Crystal & Case & Method & Remark & IAO atomic charge of zinc in the electronic ground state [e] \\
\hline
amorphous HfO2 on amorphous InGa3Zn2O8 & Zn atom (bonded to 3 O at 1.88 to 2.00 Å; 3.6 Å into the amorphous InGa3Zn2O8 from the interface) in a stack & hybrid DFT (HSE06) & one small model of the interface & 1.50 \\
amorphous InGaZnO$_4$ capped with amorphous Al$_2$O$_3$ & Zn atom (bonded to 4 O at 1.91 to 2.21 Å; 3.9 Å from the defect's centre; 1.8 Å into the amorphous InGaZnO4 from the interface) at an O vacancy with added 2 H (charge +4; 1.8 Å into the amorphous InGaZnO4 from the interface) in a stack & hybrid DFT (HSE06) & one small model of the interface; includes a wider rearrangement of the stack; atoms move off their sites; the passivant doesn't stay bonded at the defect; the defect has rebonded away from its first site & 1.53 \\
amorphous In$_3$GaZn$_2$O$_8$ capped with amorphous HfO$_2$ & Zn atom (bonded to 4 O at 2.04 to 2.13 Å; 1.9 Å from the defect's centre; 1.6 Å into the amorphous In3GaZn2O8 from the interface) at an O vacancy (charge 0; 1.6 Å into the amorphous In3GaZn2O8 from the interface) in a stack & hybrid DFT (HSE06) & one small model of the interface & 1.44 \\
amorphous InGaZnO$_4$ capped with amorphous SiO$_2$ & Zn atom (bonded to 4 O at 1.93 to 2.13 Å; 4.1 Å from the defect's centre; 3.2 Å into the amorphous InGaZnO4 from the interface) at a Ga vacancy with added H (charge 0; 2.8 Å into the amorphous InGaZnO4 from the interface) in a stack & hybrid DFT (HSE06) & one small model of the interface; includes a wider rearrangement of the stack & 1.53 \\
amorphous Al2O3 on amorphous In3GaZn2O8 & Zn atom (bonded to 4 O at 1.93 to 2.01 Å; 7.3 Å into the amorphous In3GaZn2O8 from the interface) in a stack & hybrid DFT (HSE06) & one small model of the interface & 1.51 \\